Calculated properties

Sc5AsSe5 [C2/m]; r2SCAN; elastic constant (C46) -0.3 GPa
Y2CuGe3 [Fmmm]; r2SCAN; reflectance (450 nm) 49 %; reflectance (550 nm) 54 %; reflectance (633 nm) 56 %; reflectance (650 nm) 56 %